LDA+SOC run on AsLa2P in R-3m, rhombohedral finished: density of states within about 0.2 eV of the Fermi energy = 0.111 states/eV per atom
r²SCAN+rVV10 run on Co3Mn4Ni in I4/mmm, tetragonal finished: density of states within about 0.2 eV of the Fermi energy = 0.697 states/eV per atom, spin polarisation of the electronic states near the Fermi level = 85.15 %, highest spin moment of any atom = 3.279 Bohr magnetons
SOGGA run on AlMn2Si(100) surface in I4/mmm, tetragonal, film 3.7 angstroms in thickness (remark: doubtful) finished: density of states within about 0.2 eV of the Fermi energy = 1.028 states/eV per atom, spin polarisation of the electronic states near the Fermi level = -43.30 %
GGA-PBEsol run on AuBaNiP(100) surface in P4/nmm, tetragonal, film 7.7 angstroms in thickness finished: density of states within about 0.2 eV of the Fermi energy = 0.690 states/eV per atom